First-principles data

compound  symmetry  case  theory  remark  result
wurtzite GaN  -  In substitutional on Ga adjacent to a missing Ga atom, net magnetization 1 μB (q = -2), 0 μB (q = -3)  DD-r2SCAN  -  ε(−2/−3) − E_v 2.55 eV; E_c − ε(−2/−3) 1.14 eV
diamond cubic Si  Fd-3m  Au on Si's site next to interstitial C, net spin 2 μB at charge +1 and 1 μB at charge 0  hybrid DFT (HSE06)  the same atoms are lower as another defect; the spin is unsure  ε(+1/0) − E_v 0.13 eV; E_c − ε(+1/0) 1.01 eV
quartz-type GeO2  -  Au substitutional on Ge  r2SCAN with HSE06 band edges  not converged with the cell's size; spin-orbit coupling matters here, and is left out; less sure for a partly filled d or f shell; a charge may not be stable; the host's gap may be too narrow  ε(+2/+1) − E_v 1.39 eV; E_c − ε(+2/+1) 4.10 eV
alpha-Al2O3  -  Te substitutional on O, net magnetization 1 μB (q = -1), 0 μB (q = -2)  DFT (r2SCAN)  one charge is never the lowest (negative U); this method missed its lab check  ε(−1/−2) − E_v 7.01 eV; E_c − ε(−1/−2) 0.14 eV